Simulation summary

With r²SCAN, we obtain for Hf$_2$B$_2$N in R$\bar{3}$m, rhombohedral (species: N2) a mean ΔE for complete N$_2$ loss of 7.67 eV per molecule and a theoretical weight loss on complete N$_2$ release of 3.6 %.